| crystal | space group | system | method | remark | defect formation energy [eV] |
|---|---|---|---|---|---|
| Ba8Au2AgP | P2/m | neutral Au vacancy, 24-atom cell, from the pure elements | TM | doubtful: it includes the strain energy of another functional's geometry | 1.12 |